Simulation summary

InF3(01-12), top In atom (originally bonded to 6 F) carrying 2 Me2amd (the surface has 2 F fewer; Me2amd = N,N'-dimethylacetamidinate), 1.17 nm² cell by r²SCAN+rVV10 (remark: a state may be metastable) -> net Bader charge on the In atom 2.05 e, total net charge on the ligands (Bader) -0.83 e, distance the In atom is displaced outwards 0.31 Å, shortest In-surface bond distance, d_min 2.11 Å, number of unbroken bonds between the In atom and the surface 4
rutile (titania), In atom occupying a Ti lattice site by r2SCAN -> Q_Bader(In), q = -1 2.05 e
fluorinated bixbyite In2O3(111), with 3.4 F per nm², top In atom (originally bonded to 3 O and 3 F) carrying 2 Cl (the surface has 2 F fewer), 1.78 nm² cell by r²SCAN+rVV10 (remark: a state may be metastable) -> net Bader charge on the In atom 1.91 e, total net charge on the ligands (Bader) -1.24 e, distance the In atom is displaced outwards 0.03 Å, shortest In-surface bond distance, d_min 2.10 Å, number of unbroken bonds between the In atom and the surface 4
wurtzite zinc(II) oxide in P63mc, In atom occupying a Zn lattice site by r2SCAN -> Q_Bader(In), q = +1 1.84 e